Calculated properties

SrSnTe2 in #19; PBE; magnetic moment 0.00 Bohr magnetons per atom
BiCrSe3 in #62; r²SCAN+rVV10; conduction band edge spin splitting 0.27 eV